- Si22C22O33H66 supercell representing low-k OSG (SiCOH) with one terminal methyl per Si, one He atom, at one cell's lowest site, centred 2.59 Å from the nearest atom of the undisturbed glass, closest contact He to H 2.63 Å: PBE0-D3(BJ) on r²SCAN+rVV10 geometries (remark: not checked against measurements; the glass is a bond-switching model) solution energy (from the free gas, negative if bound) -0.03 eV